1. wurtzite ZnO (P6₃mc, hexagonal), vacancy–Li complex (V_{Zn}–Li_{Zn}), charge -1, spin 1, about C1 symmetry, nucleus: Zn with 4 O at 1.94 to 2.00 Å, 5.33 Å from the atom with the most spin: HSE06 ⁶⁷Zn electric quadrupole coupling e²qQ/h 16.8 MHz, EFG asymmetry parameter η 0.45, atomic spin population (Voronoi partitioning) 0.004 electrons, site-projected net spin of s character (PAW sphere) -0.005 electrons, p-projected spin magnetization within the atom's PAW sphere -0.007 electrons, d contribution to the site's PAW-sphere spin magnetisation 0.015 electrons